{"formula": "Cs3Rb2AuBi2", "sg": "R-3m", "xc": "optB88-vdW", "remark": "doubtful: it includes the strain energy of another functional's geometry", "ΔHf [eV per atom]": -0.50}
{"formula": "Ca3Ag2F8", "sg": "P2/m", "xc": "vdW-DF3-opt1", "remark": "doubtful: it includes the strain energy of another functional's geometry", "ΔHf [eV per atom]": -3.04}